Simulation summary

formula	space group	system	method	result
CdHgS2	P-4m2	-	GGA-PBE	volume 26.9 Å3/atom
B2 GaRu	Pm-3m	constrained to the RuAl lattice	GGA-PBEsol	second-order elastic constant C44 133.4 GPa; Hill-averaged Poisson ratio 0.306; aggregate compressional wave velocity VP 6.019 km s⁻¹; transverse elastic wave velocity in the polycrystal 3.181 km s⁻¹; ΘD (elastic) 448.2 K